{"compound": "isolated system of one neutral nitrogen atom and one neutral aluminum atom", "system": "head-on impact, CM-frame energies, lowest electronic state obtained", "method": "scalar-relativistic MP2", "remark": "not checked against measurements", "distance of closest approach (at 1 eV) [Å]": 1.364, "distance of closest approach (at 3 eV) [Å]": 1.289, "distance of closest approach (at 10 eV) [Å]": 1.147, "distance of closest approach (at 30 eV) [Å]": 0.949, "distance of closest approach (at 100 eV) [Å]": 0.675, "distance of closest approach (at 300 eV) [Å]": 0.4726}
{"compound": "isolated system of one neutral tin atom and one neutral iodine atom", "system": "head-on impact, CM-frame energies, lowest electronic state obtained", "method": "scalar-relativistic LDA", "remark": "not checked against measurements", "distance of closest approach (at 1000 eV) [Å]": 0.737, "distance of closest approach (at 3000 eV) [Å]": 0.531}